Calculated properties

Ru8 W1 [I4/mmm, tetragonal]; r²SCAN; elastic constant C33 483.9 GPa; elastic constant C44 235.2 GPa; Poisson's ratio (Hill average) 0.276; longitudinal speed of sound in a polycrystal 6.522 km/s; transverse speed of sound in a polycrystal 3.629 km/s; elastic Debye temperature 501.4 K